First-principles data

Task: estimate the RPBE result for hexagonal InZn3PAs2 (space group P-6m2).
Answer: mean density of states in a window of roughly ±0.2 eV centred on E_F 0.438 states/eV per atom

Task: estimate the PBE+D3(BJ) result for trigonal AlIn2As3 (space group P3m1).
Answer: elastic constant C44 25.75 GPa, isotropic Poisson ratio (VRH) 0.285, Vickers hardness predicted by an empirical model 4.465 GPa, longitudinal wave speed c_L in a polycrystal 4.441 km s⁻¹, polycrystalline transverse sound velocity 2.437 km s⁻¹ and Θ_D (elastic) 270.4 K